Computed values

| Crystal | Space group | System | Method | Remark | Result |
|---|---|---|---|---|---|
| additional C atom in a-Ti₄₂Si₈N₅₀ | - | in one cell, at the highest saddle of the easiest endless path, with nearby atoms N 1.86, Ti 1.98, Ti 2.00, Ti 2.10, Ti 2.50 Å away, without zero-point energy | r²SCAN | not checked against measurements; the glass itself settled at a saddle, which makes this unsure; for H in metallic glasses such barriers are mostly above the measured ones; a learned potential made the glass | activation energy of permeation (per atom, from diamond) 3.18 eV; activation energy of diffusion 3.47 eV |
| ZnInGaO₄ | R3m | Ge on the Ga site, ordered model, q = +1 | r²SCAN | - | displacement of Ge from the lattice site 0.01 Å |
| reaction Ir(Me-amd)(CO)2* → Ir(CH3NC(CH2)NCH3)(CO)2* + H* on Si-terminated IrSi(011) (axes b < a < c) | - | Me-amd: N,N'-dimethylacetamidinate | rev-vdW-DF2 | this method missed its lab check | activation barrier from the adsorbed reactant 1.10 eV; energy of the transition state relative to the gas-phase reactant -2.47 eV |
| gas-phase TS for protolytic formation of GeCl₃OCHO from GeCl₄ and HCOOH with release of HCl | - | reaction path with 2S+1 = 1 | ωB97X-D3(BJ) | - | H-Cl distance (forming bond) 1.52 Å; H-Cl Mayer bond order (forming bond) 0.56 |
| V_O containing one H in amorphous In_1Ga_3Zn_6O_x | - | 24 sampled electron trap sites, EF at the CBM | HISS | a learned potential made the glass; not checked against measurements | share of sites whose stable charge is +1 75 %; share of sites whose stable charge is -1 25 % |
| alpha-Ga₂O₃ | - | Fe on the Ga site, charge-neutral, N↑ − N↓ = 5 | r²SCAN | - | on-site force constant of Fe (softest direction) 14.3 eV/Å²; on-site force constant of Fe (intermediate direction) 18.1 eV/Å²; on-site force constant of Fe (stiffest direction) 18.1 eV/Å² |
| CH₂N adsorbed on the Al-terminated Al₃Ta(110) surface | - | - | optB88-vdW//rev-vdW-DF2 | the same calculation in rev-vdW-DF2 missed its lab check | formation energy (against CH4(g), NH3(g) and H2(g)) 0.86 eV |
| alpha-Al₂O₃ | - | Rh in an interstitial position, μ_tot(q = 0) = 1 μB, μ_tot(q = -1) = 0 μB | r²SCAN | one vibration describes it poorly; such values missed their lab check | Huang Rhys factor (charge 0, from the geometry of charge -1) 76; effective phonon energy (charge 0, along the 0/-1 configuration coordinate) 21 meV; Huang Rhys factor (charge -1, from the geometry of charge 0) 60; effective phonon energy (charge -1, along the 0/-1 configuration coordinate) 26 meV; emission width at 0 K (hole capture at charge -1) 0.55 eV |
| a-Ga-Zn-O (cation ratio Ga:Zn = 2:1) | - | H atom (neighbours Zn at 1.71 Å (which has 4 O), Ga at 1.91 Å (5 O); nearest O at 2.35 and 2.36 Å) with the most spin in its sphere at interstitial H (charge 0; as H on metal; nearest metals Zn at 1.7 Å, Ga at 1.9 Å, Ga at 2.6 Å, Zn at 2.8 Å and Ga at 3.4 Å) | HSE06 on r²SCAN geometries | a learned potential made the glass; the structure isn't a minimum in HSE06; this form is never the stable one in HSE06 | isotropic ¹H hyperfine coupling 990 MHz; principal ¹H hyperfine value (smallest in size) 986 MHz; principal ¹H hyperfine value (middle in size) 990 MHz; principal ¹H hyperfine value (largest in size) 995 MHz |
| gaseous RuF2Cl⁺ | - | quintet, cation of: chlorodifluororuthenium | ωB97M-V//ωB97X-D3(BJ) | the singlet is spin-contaminated, so the true gap may differ much; a ground state's spin is unsure | electronic energy of the singlet relative to the quintet 0.40 eV |
| Cl/Si₀.₅Ge₀.₅(100)-(2×1) at a coverage of one Cl on each dimer atom | - | etch step (*Ge)(*Si)GeCl2 + HCl(g) → (*Si)GeCl3 + *GeH (HCl breaking the Ge-Ge back bond; once the site has reacted with 1 HCl), at the Ge that starts bonded to Cl at 2.17, Cl at 2.18, Si at 2.41 and Ge at 2.45 Å, whose 2.45 Å bond breaks, 1.22 nm² cell | transition-state theory on RPBE//r²SCAN+rVV10 | r2SCAN+rVV10 missed its lab check on barriers; includes the strain of a crowded layer; one random arrangement of the alloy | log10 of the rate of crossing the barrier in s⁻¹ (from the gas at 1 Torr, per free site, 25 °C) -33.3; log10 of the rate of crossing the barrier in s⁻¹ (from the gas at 1 Torr, per free site, 250 °C) -17.9; log10 of the rate of crossing the barrier in s⁻¹ (from the gas at 1 Torr, per free site, 600 °C) -9.6 |
| V₈N | P4₂/mnm | relaxed using the r2SCAN functional | r²SCAN | - | mean Fermi velocity 2.80 ×10⁵ m/s |